DFT results

MoHfN2(11-20) (space group P-6m2), 5.9 Å film
functional: PBEsol
density of states within about 0.2 eV of the Fermi level: 0.898 states/eV per atom

platinum
functional: PBEsol
Drude plasma energy (mean over directions): 8.879 eV
resistivity times mean free path, ρλ (mean over directions): 3.453 10⁻¹⁶ Ω m²
expt.: plasma energy = 5.15 eV (fcc, optical)